Q: What does r²SCAN+U give for NaLi$_{2}$PuCl$_{6}$ in R3?
A: The energy separation between the spin-up and spin-down valence band maxima is 1.73 eV and the fully spin-polarised energy range at the bottom of the conduction band is 1.67 eV.

Task: estimate the r²SCAN+U result for BaCuBe$_{2}$F$_{8}$ in C2/m.
Answer: energy separation between the spin-up and spin-down valence band maxima 0.58 eV and fully spin-polarised energy range at the bottom of the conduction band 3.20 eV

Task: estimate the r²SCAN+U result for NiCr2O4 in I41/amd.
Answer: energy separation between the spin-up and spin-down valence band maxima 0.44 eV and fully spin-polarised energy range at the bottom of the conduction band 0.90 eV

Q: What does r²SCAN+U give for Bi2Cu(SeO3)4 in P21/c?
A: The energy separation between the spin-up and spin-down valence band maxima is 0.23 eV and the fully spin-polarised energy range at the bottom of the conduction band is 1.78 eV.

Q: What does r²SCAN+U give for Rb$_{2}$PuO$_{3}$ in C2/m?
A: The energy separation between the spin-up and spin-down valence band maxima is 1.34 eV and the fully spin-polarised energy range at the bottom of the conduction band is 1.15 eV.

Q: What does r²SCAN+U give for Fe$_{5}$Ti$_{3}$O$_{12}$ in P1?
A: The energy separation between the spin-up and spin-down valence band maxima is 0.04 eV and the fully spin-polarised energy range at the bottom of the conduction band is 0.00 eV.

Task: estimate the r²SCAN+U+rVV10 result for Rb$_{2}$MnI$_{2}$Cl$_{4}$ in I4/mmm.
Answer: energy separation between the spin-up and spin-down valence band maxima 0.11 eV and fully spin-polarised energy range at the bottom of the conduction band 2.35 eV

Task: estimate the r²SCAN+U+rVV10 result for Pb$_{2}$Mn$_{3}$O$_{8}$ in C2/m.
Answer: energy separation between the spin-up and spin-down valence band maxima 0.02 eV and fully spin-polarised energy range at the bottom of the conduction band 0.73 eV